monoclinic sodium tin sulfide (Na4Sn3S8) in C2/c | DFT-r2SCAN | bulk modulus K: 31 GPa
orthorhombic lithium lanthanum nickel oxide (LiLa4NiO8) in Cmmm | DFT-r2SCAN | bulk modulus K: 149 GPa
AgRhTe4 in P2/m | r²SCAN+rVV10 | bulk modulus K: 43 GPa
Ce2CdSb4 in P-4m2 | r²SCAN+rVV10 | bulk modulus K: 58 GPa
RbBO2 in R-3c | DFT-r2SCAN | bulk modulus K: 33 GPa
cubic intermetallic HfMoTc2 in Fm-3m | DFT-r2SCAN | bulk modulus K: 247 GPa
rhombohedral intermetallic Nb3Mo3Al2 in R32 | DFT-r2SCAN | bulk modulus K: 199 GPa
Hf4Rh5Ir in C2/m | DFT-r2SCAN | bulk modulus K: 212 GPa